DFT results

Task: estimate the MACE-MPA-0 (machine-learned potential) result for titanium orthosilicate (TiSiO4) [Cmmm, no. 65] (remark: without LO-TO splitting).
Answer: highest Γ-point phonon frequency 833 cm-1

Q: What does PET-OMat-S (machine-learned potential) give for HgRu2Si [P4/mmm, no. 123] (remark: without LO-TO splitting)?
A: The highest Γ-point phonon frequency is 315 cm-1.

Task: estimate the DFT (PBEsol) result for Th2SiGe [Pmc21] (remark: without LO-TO splitting).
Answer: highest Γ-point phonon frequency 271 cm-1

Q: What does DFT (PBE) give for AsIn5P4 [I-4m2, no. 119] (remark: without LO-TO splitting)?
A: The highest Γ-point phonon frequency is 313 cm-1.

Task: estimate the PET-MAD-S 1.6+D3(BJ) (machine-learned potential) result for Mo2Se3Te [Pmc2_1, no. 26] (remark: without LO-TO splitting).
Answer: highest Γ-point phonon frequency 336 cm-1

Task: estimate the PET-OMat-S (machine-learned potential) result for Ge2IrPd [Pmc2_1, no. 26] (remark: without LO-TO splitting).
Answer: highest Γ-point phonon frequency 246 cm-1

Q: What does PET-OMat-S+D3(BJ) (machine-learned potential) give for InGaAsBi [R3m] (remark: without LO-TO splitting)?
A: The highest Γ-point phonon frequency is 235 cm-1.

Q: What does PET-MAD-S 1.6 (machine-learned potential) give for NbSi4Ti [Amm2, no. 38] (remark: without LO-TO splitting)?
A: The highest Γ-point phonon frequency is 459 cm-1.

Task: estimate the MACE-MPA-0 (machine-learned potential) result for AlAs2In2P [Cm, no. 8] (remark: without LO-TO splitting).
Answer: highest Γ-point phonon frequency 402 cm-1

Task: estimate the MACE-MPA-0 (machine-learned potential) result for B2CoFe2Ni [Fmm2, no. 42] (remark: without LO-TO splitting).
Answer: highest Γ-point phonon frequency 506 cm-1

Q: What does DFT (PBE) give for NbP2Ta [Imm2, no. 44] (remark: without LO-TO splitting)?
A: The highest Γ-point phonon frequency is 391 cm-1.

Q: What does PET-OMat-S (machine-learned potential) give for AlGaPSb [R3m, no. 160] (remark: without LO-TO splitting)?
A: The highest Γ-point phonon frequency is 407 cm-1.

Task: estimate the PET-OMat-S (machine-learned potential) result for C2SiW [R3m, no. 160] (remark: without LO-TO splitting).
Answer: highest Γ-point phonon frequency 760 cm-1

Q: What does PET-OMat-S (machine-learned potential) give for Al2As2In3Sb3 [Imm2, no. 44] (remark: without LO-TO splitting)?
A: The highest Γ-point phonon frequency is 316 cm-1.

Task: estimate the MACE-MPA-0 (machine-learned potential) result for As4NbTa [Cm, no. 8] (remark: without LO-TO splitting).
Answer: highest Γ-point phonon frequency 260 cm-1

Task: estimate the MEAM (force field) result for Fe2Mn [Cmmm, no. 65] (remark: without LO-TO splitting).
Answer: highest Γ-point phonon frequency 269 cm-1

Q: What does DFT (PBEsol) give for AuMnZn2 [P4/mmm, no. 123] (remark: without LO-TO splitting)?
A: The highest Γ-point phonon frequency is 238 cm-1.

Q: What does DFT (LDA) give for CdMnTe2 [P-3m1, no. 164] (remark: without LO-TO splitting)?
A: The highest Γ-point phonon frequency is 154 cm-1.

Q: What does PET-OMat-S (machine-learned potential) give for Hg4ZnSe5 [R3m] (remark: without LO-TO splitting)?
A: The highest Γ-point phonon frequency is 200 cm-1.

Q: What does DFT (PBEsol) give for Al4As2InP3 [Imm2, no. 44] (remark: without LO-TO splitting)?
A: The highest Γ-point phonon frequency is 438 cm-1.

Task: estimate the SevenNet-0 (machine-learned potential) result for AlAs2Ga2Sb [Imm2, no. 44] (remark: without LO-TO splitting).
Answer: highest Γ-point phonon frequency 311 cm-1

Q: What does MACE-MPA-0 (machine-learned potential) give for Cr2Si6W [C222, no. 21] (remark: without LO-TO splitting)?
A: The highest Γ-point phonon frequency is 428 cm-1.

Q: What does SevenNet-l3i5 (machine-learned potential) give for CMo2NTa2 [I-4m2, no. 119] (remark: without LO-TO splitting)?
A: The highest Γ-point phonon frequency is 642 cm-1.

Task: estimate the MACE-MPA-0 (machine-learned potential) result for CHf2O [R-3m, no. 166] (remark: without LO-TO splitting).
Answer: highest Γ-point phonon frequency 454 cm-1